Crystal; Symmetry; Case; Theory; Volume per atom [Å3/atom]
ordered W0.75Mo0.25S2; P-6m2; -3% biaxial strain in the (0001) plane; DFT (LDA); 16.1
SnSiC2; P-4m2; -1% biaxial strain in the (100) plane; DFT-PBEsol; 12.7
ordered Hf0.5Ti0.5O2; I41md; at 15 GPa; DFT (LDA); 10.5
Ga2 La1 O6 Y1; P4/mmm; at 3 GPa; SevenNet-l3i5 (machine-learned potential); 11.5